Computed values

Formula  Symmetry  Case  Theory  Remark  Surface energy [J/m2]
MgZrPd2 (110)  Fm-3m  11.4 Å thin film  EAM (force field)  -  1.4
CoAgCu4  P4mm  (110) surface, 7.3 Å film  WC  doubtful: it includes the strain energy of another functional's geometry  1.9
BaMg2Ga6 (100)  Immm  6.5 Å thin film  HSE  doubtful: it includes the strain energy of another functional's geometry  0.8
MoRu (100)  C2  3.5 Å thin film  PET-OMat-S (machine-learned potential)  -  2.6
InZnVF6  P312  (11-20) surface, 10.7 Å film  PET-OMat-S (machine-learned potential)  -  0.4
RaF2 (311)  Fm-3m  9.5 Å thin film  PET-MAD-S 1.6+D3(BJ) (machine-learned potential)  -  0.8
Au5Ag2 (110)  C2/c  9.3 Å thin film  MACE-MPA-0 (machine-learned potential)  -  0.8
AmCl3 (0001)  P6_3/m  8.2 Å thin film  LDA+U  doubtful: it includes the strain energy of another functional's geometry  0.3
Mg4Ag3Ge (11-20)  R-3m  4.7 Å thin film  r²SCAN  -  0.8
RuRh2Pt6  C2/m  (100) surface, 8.2 Å film  GGA-PBEsol  -  2.5
HgTl  Pm-3m  (110) surface, 5.3 Å film  optB86b-vdW  doubtful: it includes the strain energy of another functional's geometry  0.4
CsZnBr3 (001)  C2/m  11.6 Å thin film  GAM  doubtful: it includes the strain energy of another functional's geometry  0.1